TiSnSe4 in P2/m; PBE+D3(BJ); N(E) within ~0.2 eV of E_F: 0.290 states/eV per atom
rutile (TiO2); PBEsol; computed smallest direct gap: 1.869 eV; vs experiment: smallest direct gap = 3.2 eV (rutile)